Computed values

Q: What does LAK on r2SCAN geometries give for an H atom (of a hydroxyl; nearest O at 0.999 and 1.60 Å; its O has Zn at 1.93 Å (which has 4 O), Zn at 2.04 Å (4 O), In at 2.23 Å (6 O)) at interstitial H (charge -1; as a hydroxyl; nearest metals Ga at 2.3 Å, Zn at 2.5 Å, Zn at 2.6 Å, In at 3.0 Å and Zn at 3.1 Å) in melt-quenched amorphous InGaZnO4 (quench rate 3 K/ps) (remark: such values missed their lab check, which had only other elements; a learned potential made the glass; it may ionize in a larger cell; metals trap two of the electrons, and in HSE06 such forms are almost never as stable as charge +1)?
A: The C_Q(²H) is 0.186 MHz and the EFG asymmetry parameter η is 0.09.